Relaxed structures from a DFT study of Bi on Ta's site at the ⟨100⟩ edge dislocation in Ta (Im-3m)

They can include metastable forms and reference structures, such as a clean host or a free molecule. Learned potentials proposed many of the starting structures, and made any amorphous part.

The defect in the dipole's cell (BiTa407), relaxed in PBEsol with the first 192 atoms held:
408
Lattice="28.0768 0 0 0.112 27.8346 2.3206 0 0 9.2825" pbc="T T T"
Ta 1.74 1.215 2.318
Ta 5.327 1.472 2.318
Ta 8.729 1.502 2.318
Ta 27.883 3.274 2.318
Ta 3.347 3.497 2.319
Ta 10.697 3.538 2.317
Ta 7.019 3.828 2.317
Ta 16.106 5.436 2.319
Ta 22.764 5.365 2.319
Ta 26.097 5.458 2.318
Ta 1.37 5.593 2.318
Ta 12.763 5.572 2.317
Ta 4.778 5.749 2.321
Ta 9.258 5.774 2.313
Ta 17.836 7.697 2.318
Ta 21.106 7.659 2.319
Ta 24.381 7.711 2.319
Ta 14.589 7.81 2.318
Ta 27.636 7.831 2.318
Ta 2.739 8.019 2.319
Ta 11.427 8.005 2.315
Ta 5.71 8.284 2.317
Ta 8.484 8.375 2.315
Ta 19.503 10.005 2.319
Ta 22.727 10.01 2.32
Ta 16.317 10.117 2.317
Ta 25.921 10.127 2.32
Ta 0.963 10.323 2.319
Ta 13.211 10.316 2.317
Ta 4.005 10.595 2.318
Ta 10.188 10.617 2.316
Ta 7.082 10.804 2.316
Ta 27.404 12.641 2.318
Ta 2.404 12.882 2.318
Ta 11.787 12.89 2.317
Ta 5.515 13.109 2.318
Ta 8.672 13.114 2.316
Ta 0.821 15.194 2.319
Ta 3.933 15.4 2.317
Ta 7.101 15.495 2.317
Ta 2.303 17.708 2.317
Ta 5.497 17.825 2.317
Ta 3.844 20.124 2.318
Ta 7.118 20.176 2.318
Ta 5.461 22.47 2.318
Ta 3.756 24.713 2.319
Ta 7.131 24.783 2.318
Ta 1.984 26.882 2.318
Ta 5.442 27.041 2.318
Ta 8.841 27.06 2.318
Ta 3.553 1.359 4.638
Ta 7.043 1.525 4.638
Ta 26.164 3.188 4.639
Ta 1.551 3.376 4.639
Ta 5.207 3.688 4.639
Ta 8.789 3.801 4.638
Ta 24.431 5.407 4.639
Ta 14.436 5.5 4.639
Ta 27.765 5.52 4.638
Ta 11.097 5.629 4.637
Ta 3.053 5.663 4.64
Ta 6.778 5.936 4.645
Ta 16.206 7.748 4.639
Ta 19.47 7.666 4.639
Ta 22.744 7.674 4.64
Ta 26.014 7.767 4.639
Ta 1.161 7.909 4.639
Ta 12.992 7.902 4.637
Ta 4.266 8.111 4.638
Ta 9.918 8.076 4.635
Ta 7.119 8.6 4.637
Ta 17.903 10.046 4.639
Ta 21.115 9.994 4.641
Ta 24.33 10.056 4.641
Ta 14.75 10.207 4.638
Ta 27.495 10.216 4.64
Ta 2.487 10.444 4.639
Ta 11.692 10.442 4.636
Ta 5.509 10.768 4.638
Ta 8.679 10.779 4.637
Ta 25.858 12.526 4.64
Ta 0.867 12.76 4.639
Ta 3.943 13.016 4.638
Ta 10.246 13.026 4.637
Ta 7.096 13.143 4.637
Ta 2.367 15.309 4.639
Ta 5.514 15.464 4.637
Ta 8.687 15.472 4.638
Ta 3.894 17.779 4.637
Ta 7.109 17.841 4.638
Ta 5.48 20.161 4.638
Ta 3.793 22.427 4.64
Ta 7.124 22.491 4.639
Ta 5.441 24.76 4.639
Ta 3.726 26.98 4.638
Ta 7.143 27.07 4.639
Ta 1.74 1.215 6.959
Ta 5.327 1.472 6.959
Ta 8.729 1.501 6.959
Ta 27.883 3.274 6.959
Ta 3.347 3.497 6.96
Ta 10.697 3.538 6.958
Ta 7.019 3.828 6.959
Ta 16.106 5.436 6.96
Ta 22.764 5.365 6.96
Ta 26.097 5.458 6.959
Ta 1.37 5.593 6.959
Ta 12.763 5.572 6.958
Ta 4.778 5.749 6.962
Ta 9.258 5.774 6.954
Ta 17.836 7.697 6.96
Ta 21.106 7.659 6.961
Ta 24.381 7.711 6.96
Ta 14.589 7.81 6.959
Ta 27.636 7.831 6.959
Ta 2.739 8.019 6.96
Ta 11.427 8.005 6.956
Ta 5.71 8.284 6.958
Ta 8.484 8.375 6.956
Ta 19.503 10.005 6.96
Ta 22.727 10.01 6.962
Ta 16.317 10.117 6.959
Ta 25.921 10.127 6.961
Ta 0.963 10.323 6.96
Ta 13.211 10.316 6.958
Ta 4.005 10.595 6.959
Ta 10.188 10.617 6.957
Ta 7.082 10.804 6.958
Ta 27.404 12.641 6.96
Ta 2.404 12.882 6.959
Ta 11.787 12.89 6.958
Ta 5.515 13.109 6.959
Ta 8.672 13.114 6.957
Ta 0.821 15.194 6.96
Ta 3.933 15.4 6.958
Ta 7.101 15.495 6.958
Ta 2.303 17.708 6.959
Ta 5.497 17.825 6.958
Ta 3.844 20.124 6.959
Ta 7.118 20.176 6.959
Ta 5.461 22.47 6.96
Ta 3.756 24.713 6.96
Ta 7.131 24.783 6.959
Ta 1.984 26.882 6.959
Ta 5.442 27.041 6.959
Ta 8.841 27.06 6.96
Ta 3.553 1.359 9.279
Ta 7.043 1.525 9.279
Ta 26.164 3.188 9.28
Ta 1.551 3.376 9.28
Ta 5.206 3.688 9.28
Ta 8.789 3.801 9.279
Ta 24.431 5.407 9.279
Ta 14.436 5.5 9.28
Ta 27.765 5.52 9.279
Ta 11.097 5.629 9.277
Ta 3.053 5.663 9.281
Ta 6.778 5.936 9.285
Ta 16.206 7.748 9.28
Ta 19.47 7.666 9.28
Ta 22.744 7.674 9.281
Ta 26.014 7.767 9.28
Ta 1.161 7.909 9.28
Ta 12.992 7.902 9.277
Ta 4.266 8.111 9.279
Ta 9.918 8.076 9.276
Ta 7.119 8.6 9.277
Ta 17.903 10.046 9.279
Ta 21.115 9.994 9.281
Ta 24.33 10.056 9.282
Ta 14.75 10.207 9.279
Ta 27.495 10.216 9.28
Ta 2.487 10.444 9.28
Ta 11.692 10.442 9.277
Ta 5.509 10.768 9.279
Ta 8.679 10.779 9.277
Ta 25.858 12.526 9.28
Ta 0.867 12.76 9.28
Ta 3.943 13.016 9.279
Ta 10.246 13.026 9.278
Ta 7.096 13.143 9.278
Ta 2.367 15.309 9.279
Ta 5.514 15.464 9.278
Ta 8.687 15.472 9.279
Ta 3.894 17.779 9.278
Ta 7.109 17.841 9.278
Ta 5.48 20.161 9.279
Ta 3.793 22.427 9.28
Ta 7.125 22.491 9.279
Ta 5.441 24.76 9.28
Ta 3.726 26.98 9.279
Ta 7.143 27.07 9.279
Ta 19.386 0.788 2.314
Ta 22.782 0.798 2.32
Ta 15.941 0.933 2.322
Ta 26.235 0.952 2.318
Ta 12.297 1.25 2.318
Ta 17.717 3.108 2.316
Ta 21.091 3.057 2.32
Ta 24.47 3.123 2.319
Ta 14.306 3.255 2.319
Ta 19.436 5.358 2.318
Ta 21.123 12.332 2.32
Ta 17.954 12.421 2.319
Ta 24.293 12.43 2.32
Ta 14.849 12.634 2.318
Ta 19.546 14.699 2.32
Ta 22.715 14.707 2.319
Ta 16.435 14.937 2.32
Ta 25.824 14.948 2.319
Ta 13.374 15.198 2.319
Ta 10.264 15.402 2.318
Ta 21.161 16.973 2.32
Ta 18.029 17.189 2.32
Ta 24.23 17.225 2.317
Ta 15.001 17.51 2.32
Ta 27.267 17.512 2.318
Ta 11.901 17.713 2.319
Ta 8.718 17.827 2.318
Ta 19.721 19.344 2.323
Ta 22.529 19.47 2.315
Ta 16.75 19.816 2.322
Ta 25.494 19.82 2.318
Ta 0.597 20.006 2.318
Ta 13.617 20.008 2.32
Ta 10.38 20.131 2.319
Bi 19.118 22.062 2.317
Ta 23.428 22.059 2.319
Ta 26.861 22.242 2.318
Ta 15.399 22.265 2.321
Ta 2.132 22.378 2.319
Ta 12.099 22.396 2.318
Ta 8.789 22.48 2.317
Ta 21.287 24.092 2.319
Ta 24.852 24.309 2.318
Ta 17.42 24.385 2.321
Ta 0.346 24.561 2.318
Ta 13.9 24.598 2.318
Ta 10.503 24.733 2.318
Ta 19.491 26.325 2.319
Ta 22.914 26.378 2.319
Ta 15.855 26.645 2.319
Ta 26.475 26.614 2.319
Ta 12.266 26.924 2.318
Ta 17.679 0.847 4.638
Ta 21.085 0.77 4.638
Ta 24.495 0.864 4.64
Ta 14.146 1.07 4.639
Ta 28.019 1.082 4.639
Ta 10.465 1.428 4.638
Ta 19.402 3.074 4.639
Ta 22.784 3.079 4.639
Ta 16.022 3.17 4.639
Ta 12.556 3.358 4.638
Ta 21.1 5.347 4.639
Ta 17.769 5.388 4.64
Ta 19.535 12.36 4.641
Ta 22.712 12.364 4.642
Ta 16.394 12.517 4.639
Ta 13.314 12.756 4.638
Ta 21.128 14.682 4.645
Ta 17.98 14.805 4.645
Ta 24.283 14.81 4.642
Ta 14.909 15.073 4.642
Ta 27.36 15.073 4.638
Ta 11.828 15.311 4.64
Ta 19.556 17.051 4.633
Ta 22.723 17.055 4.648
Ta 16.534 17.386 4.643
Ta 25.743 17.382 4.637
Ta 0.735 17.617 4.637
Ta 13.468 17.621 4.642
Ta 10.316 17.785 4.641
Ta 21.138 19.23 4.621
Ta 23.983 19.722 4.631
Ta 15.213 19.922 4.644
Ta 27.076 19.919 4.635
Ta 2.217 20.067 4.638
Ta 12.005 20.081 4.639
Ta 8.751 20.167 4.639
Ta 17.069 22.206 4.649
Ta 25.207 22.173 4.635
Ta 0.469 22.315 4.637
Ta 13.779 22.33 4.647
Ta 10.448 22.448 4.639
Ta 19.379 24.112 4.648
Ta 23.006 24.126 4.621
Ta 15.645 24.495 4.635
Ta 26.688 24.466 4.631
Ta 2.063 24.648 4.638
Ta 12.194 24.67 4.639
Ta 8.82 24.775 4.638
Ta 17.728 26.442 4.629
Ta 24.671 26.467 4.637
Ta 0.209 26.761 4.636
Ta 14.043 26.791 4.645
Ta 10.542 27.007 4.639
Ta 18.295 19.716 4.672
Ta 21.179 26.318 4.656
Ta 21.364 21.891 5.145
Ta 19.386 0.787 6.962
Ta 22.782 0.798 6.959
Ta 15.942 0.932 6.957
Ta 26.235 0.952 6.961
Ta 12.296 1.249 6.959
Ta 17.717 3.108 6.961
Ta 21.091 3.056 6.958
Ta 24.47 3.124 6.959
Ta 14.306 3.254 6.958
Ta 19.436 5.357 6.96
Ta 21.122 12.341 6.961
Ta 17.957 12.427 6.96
Ta 24.293 12.431 6.961
Ta 14.851 12.636 6.959
Ta 19.552 14.724 6.961
Ta 22.709 14.721 6.96
Ta 16.44 14.942 6.961
Ta 25.826 14.943 6.96
Ta 13.373 15.195 6.96
Ta 10.265 15.405 6.959
Ta 21.138 17.034 6.96
Ta 18.052 17.228 6.961
Ta 24.233 17.219 6.96
Ta 15.014 17.507 6.962
Ta 27.268 17.505 6.959
Ta 11.9 17.711 6.961
Ta 8.716 17.828 6.959
Ta 19.785 19.534 6.96
Ta 22.566 19.541 6.959
Ta 16.776 19.814 6.963
Ta 25.521 19.8 6.96
Ta 0.601 20 6.959
Ta 13.619 20.009 6.961
Ta 10.381 20.134 6.96
Ta 18.841 22.081 6.97
Ta 23.557 22.083 6.959
Ta 15.427 22.248 6.961
Ta 26.877 22.239 6.96
Ta 2.132 22.378 6.96
Ta 12.111 22.396 6.959
Ta 8.788 22.482 6.958
Ta 21.155 24.053 6.962
Ta 17.477 24.333 6.961
Ta 24.921 24.366 6.958
Ta 0.348 24.566 6.96
Ta 13.905 24.59 6.959
Ta 10.503 24.735 6.959
Ta 19.455 26.378 6.959
Ta 22.921 26.367 6.959
Ta 15.894 26.618 6.96
Ta 26.486 26.627 6.96
Ta 12.263 26.921 6.958
Ta 21.382 21.888 8.79
Ta 21.085 0.774 9.28
Ta 17.672 0.854 9.28
Ta 24.493 0.857 9.281
Ta 14.141 1.08 9.28
Ta 28.012 1.077 9.28
Ta 10.464 1.427 9.279
Ta 19.403 3.064 9.28
Ta 22.78 3.074 9.28
Ta 16.02 3.173 9.28
Ta 12.554 3.359 9.279
Ta 21.1 5.346 9.281
Ta 17.768 5.392 9.281
Ta 19.536 12.36 9.281
Ta 22.712 12.364 9.28
Ta 16.394 12.517 9.279
Ta 13.314 12.756 9.279
Ta 21.127 14.683 9.276
Ta 17.979 14.805 9.277
Ta 24.282 14.81 9.277
Ta 14.91 15.073 9.278
Ta 27.361 15.073 9.282
Ta 11.828 15.312 9.28
Ta 19.555 17.051 9.29
Ta 22.721 17.054 9.271
Ta 16.535 17.388 9.28
Ta 25.744 17.383 9.281
Ta 0.735 17.616 9.281
Ta 13.468 17.622 9.279
Ta 10.316 17.784 9.28
Ta 21.132 19.228 9.298
Ta 18.296 19.719 9.254
Ta 23.982 19.721 9.286
Ta 15.212 19.923 9.28
Ta 27.076 19.92 9.285
Ta 2.217 20.067 9.28
Ta 12.004 20.081 9.281
Ta 8.751 20.167 9.28
Ta 17.061 22.207 9.279
Ta 25.205 22.173 9.284
Ta 0.47 22.316 9.283
Ta 13.779 22.331 9.273
Ta 10.448 22.448 9.279
Ta 19.379 24.111 9.272
Ta 23.009 24.129 9.3
Ta 15.643 24.496 9.285
Ta 26.687 24.466 9.287
Ta 2.063 24.649 9.281
Ta 12.194 24.67 9.281
Ta 8.82 24.775 9.279
Ta 21.178 26.319 9.261
Ta 17.727 26.441 9.291
Ta 24.672 26.469 9.282
Ta 0.209 26.761 9.282
Ta 14.043 26.79 9.274
Ta 10.542 27.006 9.279

The defect in the dipole's cell (BiTa407), relaxed in PBEsol with the first 196 atoms held:
408
Lattice="28.0768 0 0 0.112 27.8346 2.3206 0 0 9.2825" pbc="T T T"
Ta 12.309 1.242 2.318
Ta 5.327 1.472 2.318
Ta 8.729 1.502 2.318
Ta 14.313 3.249 2.318
Ta 3.347 3.497 2.319
Ta 10.697 3.538 2.317
Ta 7.019 3.828 2.317
Ta 16.106 5.436 2.319
Ta 26.097 5.458 2.318
Ta 1.37 5.593 2.318
Ta 12.763 5.572 2.317
Ta 4.778 5.749 2.321
Ta 9.258 5.774 2.313
Ta 17.836 7.697 2.318
Ta 21.106 7.659 2.319
Ta 24.381 7.711 2.319
Ta 14.589 7.81 2.318
Ta 27.636 7.831 2.318
Ta 2.739 8.019 2.319
Ta 11.427 8.005 2.315
Ta 5.71 8.284 2.317
Ta 8.484 8.375 2.315
Ta 19.503 10.005 2.319
Ta 22.727 10.01 2.32
Ta 16.317 10.117 2.317
Ta 25.921 10.127 2.32
Ta 0.963 10.323 2.319
Ta 13.211 10.316 2.317
Ta 4.005 10.595 2.318
Ta 10.188 10.617 2.316
Ta 7.082 10.804 2.316
Ta 14.852 12.637 2.318
Ta 2.404 12.882 2.318
Ta 11.787 12.89 2.317
Ta 5.515 13.109 2.318
Ta 8.672 13.114 2.316
Ta 3.933 15.4 2.317
Ta 10.266 15.406 2.318
Ta 7.101 15.495 2.317
Ta 5.497 17.825 2.317
Ta 8.721 17.83 2.318
Ta 7.118 20.176 2.318
Ta 5.461 22.47 2.318
Ta 8.789 22.482 2.318
Ta 7.131 24.783 2.318
Ta 5.442 27.041 2.318
Ta 8.841 27.06 2.318
Ta 3.553 1.359 4.638
Ta 10.469 1.425 4.638
Ta 7.043 1.525 4.638
Ta 1.551 3.376 4.639
Ta 12.562 3.352 4.638
Ta 5.207 3.688 4.639
Ta 8.789 3.801 4.638
Ta 17.769 5.387 4.64
Ta 24.431 5.407 4.639
Ta 14.436 5.5 4.639
Ta 27.765 5.52 4.638
Ta 11.097 5.629 4.637
Ta 3.053 5.663 4.64
Ta 6.778 5.936 4.645
Ta 16.206 7.748 4.639
Ta 19.47 7.666 4.639
Ta 22.744 7.674 4.64
Ta 26.014 7.767 4.639
Ta 1.161 7.909 4.639
Ta 12.992 7.902 4.637
Ta 4.266 8.111 4.638
Ta 9.918 8.076 4.635
Ta 7.119 8.6 4.637
Ta 17.903 10.046 4.639
Ta 21.115 9.994 4.641
Ta 24.33 10.056 4.641
Ta 14.75 10.207 4.638
Ta 27.495 10.216 4.64
Ta 2.487 10.444 4.639
Ta 11.692 10.442 4.636
Ta 5.509 10.768 4.638
Ta 8.679 10.779 4.637
Ta 0.867 12.76 4.639
Ta 13.315 12.758 4.638
Ta 3.943 13.016 4.638
Ta 10.246 13.026 4.637
Ta 7.096 13.143 4.637
Ta 11.829 15.316 4.639
Ta 5.514 15.464 4.637
Ta 8.687 15.472 4.638
Ta 3.894 17.779 4.637
Ta 7.109 17.841 4.638
Ta 10.322 17.789 4.639
Ta 5.48 20.161 4.638
Ta 8.754 20.169 4.639
Ta 7.124 22.491 4.639
Ta 5.441 24.76 4.639
Ta 8.823 24.775 4.639
Ta 3.726 26.98 4.638
Ta 10.546 27.007 4.639
Ta 7.143 27.07 4.639
Ta 12.309 1.242 6.959
Ta 5.327 1.472 6.959
Ta 8.729 1.501 6.959
Ta 14.313 3.249 6.96
Ta 3.347 3.497 6.96
Ta 10.697 3.538 6.958
Ta 7.019 3.828 6.959
Ta 16.106 5.436 6.96
Ta 26.097 5.458 6.959
Ta 1.37 5.593 6.959
Ta 12.763 5.572 6.958
Ta 4.778 5.749 6.962
Ta 9.258 5.774 6.954
Ta 17.836 7.697 6.96
Ta 21.106 7.659 6.961
Ta 24.381 7.711 6.96
Ta 14.589 7.81 6.959
Ta 27.636 7.831 6.959
Ta 2.739 8.019 6.96
Ta 11.427 8.005 6.956
Ta 5.71 8.284 6.958
Ta 8.484 8.375 6.956
Ta 19.503 10.005 6.96
Ta 22.727 10.01 6.962
Ta 16.317 10.117 6.959
Ta 25.921 10.127 6.961
Ta 0.963 10.323 6.96
Ta 13.211 10.316 6.958
Ta 4.005 10.595 6.959
Ta 10.188 10.617 6.957
Ta 7.082 10.804 6.958
Ta 14.852 12.637 6.959
Ta 2.404 12.882 6.959
Ta 11.787 12.89 6.958
Ta 5.515 13.109 6.959
Ta 8.672 13.114 6.957
Ta 3.933 15.4 6.958
Ta 10.266 15.406 6.959
Ta 7.101 15.495 6.958
Ta 5.497 17.825 6.958
Ta 8.721 17.83 6.959
Ta 7.118 20.176 6.959
Ta 5.461 22.47 6.96
Ta 8.789 22.482 6.959
Ta 7.131 24.783 6.959
Ta 5.442 27.041 6.959
Ta 8.841 27.06 6.96
Ta 3.553 1.359 9.279
Ta 10.469 1.425 9.279
Ta 7.043 1.525 9.279
Ta 1.551 3.376 9.28
Ta 12.562 3.352 9.279
Ta 5.206 3.688 9.28
Ta 8.789 3.801 9.279
Ta 17.769 5.387 9.281
Ta 24.431 5.407 9.279
Ta 14.436 5.5 9.28
Ta 27.765 5.52 9.279
Ta 11.097 5.629 9.277
Ta 3.053 5.663 9.281
Ta 6.778 5.936 9.285
Ta 16.206 7.748 9.28
Ta 19.47 7.666 9.28
Ta 22.744 7.674 9.281
Ta 26.014 7.767 9.28
Ta 1.161 7.909 9.28
Ta 12.992 7.902 9.277
Ta 4.266 8.111 9.279
Ta 9.918 8.076 9.276
Ta 7.119 8.6 9.277
Ta 17.903 10.046 9.279
Ta 21.115 9.994 9.281
Ta 24.33 10.056 9.282
Ta 14.75 10.207 9.279
Ta 27.495 10.216 9.28
Ta 2.487 10.444 9.28
Ta 11.692 10.442 9.277
Ta 5.509 10.768 9.279
Ta 8.679 10.779 9.277
Ta 0.867 12.76 9.28
Ta 13.315 12.758 9.279
Ta 3.943 13.016 9.279
Ta 10.246 13.026 9.278
Ta 7.096 13.143 9.278
Ta 11.829 15.316 9.28
Ta 5.514 15.464 9.278
Ta 8.687 15.472 9.279
Ta 3.894 17.779 9.278
Ta 7.109 17.841 9.278
Ta 10.322 17.789 9.28
Ta 5.48 20.161 9.279
Ta 8.754 20.169 9.28
Ta 7.125 22.491 9.279
Ta 5.441 24.76 9.28
Ta 8.823 24.775 9.28
Ta 3.726 26.98 9.279
Ta 10.546 27.007 9.279
Ta 7.143 27.07 9.279
Ta 19.385 0.779 2.318
Ta 22.783 0.799 2.319
Ta 15.946 0.918 2.319
Ta 26.247 0.961 2.319
Ta 1.745 1.22 2.318
Ta 17.715 3.103 2.318
Ta 21.093 3.058 2.319
Ta 24.467 3.125 2.318
Ta 27.885 3.279 2.318
Ta 19.435 5.354 2.319
Ta 22.764 5.366 2.318
Ta 21.126 12.336 2.319
Ta 17.958 12.421 2.32
Ta 24.294 12.434 2.32
Ta 27.404 12.64 2.319
Ta 19.555 14.71 2.322
Ta 22.713 14.725 2.32
Ta 16.434 14.93 2.321
Ta 25.819 14.952 2.321
Ta 0.819 15.191 2.319
Ta 13.369 15.195 2.319
Ta 21.142 17.02 2.304
Ta 18.026 17.187 2.323
Ta 24.216 17.241 2.322
Ta 14.999 17.507 2.323
Ta 27.261 17.509 2.32
Ta 2.305 17.703 2.318
Ta 11.902 17.716 2.319
Ta 19.7 19.397 2.315
Ta 16.772 19.811 2.329
Ta 25.496 19.815 2.321
Ta 0.599 19.998 2.319
Ta 13.625 20.021 2.318
Ta 3.846 20.121 2.318
Ta 10.386 20.138 2.317
Ta 23.507 22.092 2.312
Ta 26.864 22.237 2.329
Ta 15.462 22.256 2.322
Ta 2.135 22.375 2.32
Ta 12.116 22.4 2.316
Ta 21.22 24.066 2.34
Ta 17.509 24.303 2.326
Ta 24.912 24.354 2.316
Ta 0.353 24.559 2.318
Ta 13.914 24.581 2.315
Ta 3.759 24.713 2.319
Ta 10.51 24.734 2.317
Ta 19.488 26.346 2.322
Ta 22.911 26.377 2.315
Ta 15.9 26.603 2.33
Ta 26.512 26.636 2.327
Ta 1.988 26.883 2.318
Ta 12.275 26.92 2.315
Ta 22.508 19.53 2.351
Ta 18.923 22.042 2.396
Ta 17.678 0.837 4.633
Ta 21.082 0.772 4.64
Ta 24.501 0.864 4.636
Ta 14.154 1.064 4.638
Ta 28.028 1.088 4.639
Ta 19.403 3.066 4.638
Ta 22.781 3.079 4.639
Ta 16.021 3.168 4.636
Ta 26.165 3.192 4.637
Ta 21.1 5.348 4.639
Ta 19.539 12.36 4.64
Ta 22.712 12.369 4.641
Ta 16.394 12.514 4.639
Ta 25.857 12.526 4.64
Ta 21.133 14.683 4.641
Ta 17.981 14.796 4.641
Ta 24.278 14.822 4.64
Ta 14.905 15.07 4.64
Ta 27.356 15.073 4.639
Ta 2.368 15.307 4.638
Ta 19.547 17.042 4.642
Ta 22.7 17.076 4.64
Ta 16.522 17.373 4.641
Ta 25.735 17.385 4.639
Ta 0.733 17.613 4.639
Ta 13.462 17.622 4.639
Ta 21.059 19.26 4.643
Ta 18.272 19.735 4.642
Ta 23.963 19.721 4.641
Ta 15.21 19.915 4.641
Ta 27.072 19.916 4.639
Ta 2.216 20.064 4.638
Ta 12.01 20.086 4.639
Ta 21.582 21.898 4.637
Ta 17.105 22.187 4.641
Ta 25.187 22.158 4.638
Ta 0.468 22.311 4.639
Ta 13.778 22.333 4.639
Ta 3.796 22.426 4.64
Ta 10.453 22.449 4.638
Ta 19.48 24.022 4.639
Ta 23.038 24.165 4.639
Ta 15.648 24.483 4.639
Ta 26.685 24.462 4.638
Ta 2.068 24.646 4.639
Ta 12.198 24.669 4.639
Ta 21.188 26.325 4.639
Ta 17.752 26.408 4.639
Ta 24.687 26.49 4.639
Ta 0.222 26.761 4.638
Ta 14.054 26.776 4.638
Ta 22.506 19.532 6.932
Ta 18.923 22.041 6.89
Ta 26.865 22.236 6.947
Ta 21.219 24.066 6.937
Ta 15.899 26.602 6.948
Ta 19.385 0.792 6.959
Ta 22.785 0.812 6.96
Ta 15.939 0.931 6.959
Ta 26.254 0.972 6.96
Ta 1.746 1.219 6.959
Ta 17.717 3.106 6.959
Ta 21.092 3.058 6.96
Ta 24.468 3.127 6.96
Ta 27.887 3.279 6.96
Ta 19.435 5.356 6.96
Ta 22.764 5.369 6.959
Ta 21.126 12.336 6.963
Ta 17.957 12.421 6.96
Ta 24.294 12.434 6.961
Ta 27.404 12.64 6.96
Ta 19.555 14.71 6.961
Ta 22.713 14.725 6.96
Ta 16.434 14.93 6.96
Ta 25.819 14.952 6.96
Ta 0.82 15.192 6.959
Ta 13.368 15.195 6.959
Ta 21.143 17.02 6.979
Ta 18.025 17.186 6.96
Ta 24.215 17.241 6.957
Ta 15 17.507 6.958
Ta 27.261 17.508 6.958
Ta 2.305 17.703 6.958
Ta 11.902 17.715 6.96
Ta 19.697 19.394 6.972
Ta 16.773 19.812 6.955
Ta 25.496 19.814 6.958
Ta 0.598 19.998 6.96
Ta 13.625 20.021 6.96
Ta 3.846 20.121 6.958
Ta 10.387 20.139 6.961
Ta 23.506 22.094 6.963
Ta 15.462 22.256 6.958
Ta 2.135 22.375 6.96
Ta 12.116 22.399 6.961
Ta 17.51 24.303 6.953
Ta 24.913 24.354 6.96
Ta 0.353 24.559 6.959
Ta 13.913 24.581 6.964
Ta 3.759 24.713 6.96
Ta 10.51 24.733 6.96
Ta 19.489 26.345 6.956
Ta 22.911 26.377 6.962
Ta 26.512 26.636 6.951
Ta 1.988 26.883 6.958
Ta 12.275 26.92 6.961
Ta 17.678 0.838 9.286
Ta 21.082 0.772 9.279
Ta 24.501 0.865 9.285
Ta 14.154 1.064 9.281
Ta 28.028 1.088 9.281
Ta 19.404 3.065 9.281
Ta 22.781 3.08 9.28
Ta 16.021 3.168 9.283
Ta 26.166 3.192 9.282
Ta 21.1 5.347 9.281
Ta 19.537 12.356 9.282
Ta 22.715 12.367 9.283
Ta 16.394 12.514 9.28
Ta 25.859 12.525 9.281
Ta 21.134 14.677 9.282
Ta 17.977 14.792 9.282
Ta 24.282 14.819 9.282
Ta 14.904 15.068 9.281
Ta 27.356 15.075 9.28
Ta 2.366 15.306 9.279
Ta 19.543 17.028 9.283
Ta 22.711 17.066 9.282
Ta 16.515 17.363 9.283
Ta 25.736 17.389 9.28
Ta 0.731 17.615 9.28
Ta 13.466 17.625 9.281
Ta 21.104 19.254 9.283
Ta 18.249 19.673 9.285
Ta 23.986 19.712 9.281
Ta 15.226 19.926 9.282
Ta 27.074 19.912 9.28
Ta 2.217 20.063 9.279
Ta 12.016 20.088 9.28
Bi 21.269 22.044 9.28
Ta 17.129 22.173 9.281
Ta 25.241 22.171 9.279
Ta 0.474 22.311 9.28
Ta 13.79 22.337 9.281
Ta 3.794 22.425 9.281
Ta 10.457 22.449 9.279
Ta 19.255 24.176 9.281
Ta 23.156 24.255 9.279
Ta 15.693 24.471 9.28
Ta 26.693 24.475 9.28
Ta 2.068 24.645 9.28
Ta 12.203 24.671 9.28
Ta 21.187 26.312 9.28
Ta 17.693 26.473 9.28
Ta 24.734 26.526 9.281
Ta 0.22 26.763 9.28
Ta 14.072 26.772 9.279
